Calculated properties

Compound  Case  Functional  Remark  Stable charge across the gap of Si0.75Ge0.25 [e]
O vacancy near the SiO2/Si0.75Ge0.25(110) interface, with Si0.75Ge0.25 strained to Si  site in the amorphous SiO2 film, 3.4 Å off interface 2, CN = 2 (Si)  HISS  one site in one model; shallow levels aren't counted  0.00